First-principles data

Calculations on FeTe in Cmme, no. 67 ((001) biaxial strain, ε = -2.4%) with rev-vdW-DF2 yield a magnetization M of 0.00 μ_B/atom.
With DFT-PBEsol, we obtain for VSn2S6 in P-3m1, no. 164 a magnetization M of 0.12 μ_B/atom.
With DFT-PBE, we obtain for Mn6Ni16As7 in Fm-3m, no. 225 a magnetization M of 0.86 μ_B/atom.
With DFT-PBEsol, we obtain for Ta2Mo2Co11Ni in Amm2 (-2.25% biaxial strain in the (001) plane, other dimensions held) a magnetization M of 0.11 μ_B/atom.
Calculations on Hf2VN3 in Immm, no. 71 (AFM, alternating (110) planes) with DFT-PBEsol yield a magnetization M of 0.00 μ_B/atom.
Calculations on MoReS2Se2 in P3m1, no. 156 with hybrid DFT (HSE06) (remark: doubtful) yield a magnetization M of 0.01 μ_B/atom.
Calculations on Sr2TiRuO6 in P4/mbm, no. 127 with DFT-PBE yield a magnetization M of 0.18 μ_B/atom.
Calculations on Cs6FeZnCl10 in I-42m, no. 121 with DFT-PBEsol yield a magnetization M of 0.22 μ_B/atom.
With DFT (r2SCAN), we obtain for Ti3VO8 in C2/m (-1.5% uniaxial strain along [010]) a magnetization M of 0.08 μ_B/atom.
With PBE+rVV10L, we obtain for Co2FeAl in Fm-3m a magnetization M of 1.25 μ_B/atom. Experiment gives it a saturation moment per atom of 1.38 μB.
Calculations on SrMnOsO4 in I4mm, no. 107 with DFT-PBEsol yield a magnetization M of 0.70 μ_B/atom.
Calculations on Pr2O3 in P-3m1, no. 164 (uniaxially strained by +0.5% along [0001]) with DFT-PBEsol yield a magnetization M of 0.80 μ_B/atom.